Calculated properties

formula, space group, theory, remark, mean density of states in a window of roughly ±0.2 eV centred on E_F [states/eV per atom]
orthorhombic Hf₃ZrCN₃, Pmm2, r²SCAN-L, "doubtful: the k-mesh, or the interpolation on it, may be too coarse", 0.294
tetragonal NbHfCN, I4̄m2, r²SCAN+SOC, -, 0.267